First-principles data

InTaSe4 [C2/m]; r²SCAN+rVV10; interband ε2 (3 eV) 4.9; interband ε2 (5 eV) 8.0
Ir2Ga2Si [P-3m1]; r²SCAN; permittivity at 633 nm (ε1) 3.3; permittivity at 633 nm (ε2) 8.0
tetragonal VRb2Br4Cl2 [#139]; HSE; sizes of the largest moments within atomic spheres (V) 0.96 μB
monoclinic C18H24Br4I2S8 [#12]; r²SCAN+rVV10; electrons per atom (filled shells, Br 4p) 5.4; band centre from the valence band top (filled shells, Br 4p) -1.85 eV